DFT results

Al2Cu2Ti3 (I4mm), point defect Pt_{Cu} (site 2 of 2), 25% Pt / DFT (PBEsol) / N(E) within ~0.4 eV of EF: 0.748 states/eV per atom
Ti3C2F (P-4m2) / DFT (PBEsol) / N(E) within ~0.4 eV of EF: 0.757 states/eV per atom
MoNbSe3Te (P3m1), point defect Fe_{Nb}, 1 in 4 / DFT (PBEsol) / N(E) within ~0.4 eV of EF: 0.276 states/eV per atom
TaWMoP3 (P3m1), S substituting for P (next to 3 Ta and 3 W), 1 in 12 / DFT (PBE) / N(E) within ~0.4 eV of EF: 0.444 states/eV per atom
Zn6VTi (P4/mmm) / r2SCAN meta-GGA / N(E) within ~0.4 eV of EF: 0.598 states/eV per atom
CsCl-type AlIr, neutral point defect V_{Al}, 64-atom cell / r2SCAN meta-GGA (remark: doubtful) / N(E) within ~0.4 eV of EF: 0.132 states/eV per atom
Co3Ni3P4 (Pmm2) / DFT-LDA (remark: doubtful) / N(E) within ~0.4 eV of EF: 0.423 states/eV per atom
Au2Ni3Fe3 (P2/m) / LDA (VWN) / N(E) within ~0.4 eV of EF: 0.939 states/eV per atom / DOS spin polarization near EF: -56.06 % / maximum atom-resolved spin moment: 2.692 μ_B
TaTiGe2Si2 (C2), point defect In_{Si} (10-fold site), 25% In / r2SCAN meta-GGA / N(E) within ~0.4 eV of EF: 0.281 states/eV per atom
Nb3TaS4Se4 (P3m1), neutral point defect S_{i}, 36-atom cell / optB86b-vdW / N(E) within ~0.4 eV of EF: 0.596 states/eV per atom
(110)-oriented MoB-type tungsten monoboride surface, 4.4 Å film / r2SCAN meta-GGA / N(E) within ~0.4 eV of EF: 0.394 states/eV per atom
Bi4AgCoHf12 (P-62m) / DFT (PBE) / N(E) within ~0.4 eV of EF: 0.600 states/eV per atom / mixing energy relative to Hf6CoBi2 and Hf6AgBi2 in the P-62m structure: -28.98 meV atom⁻¹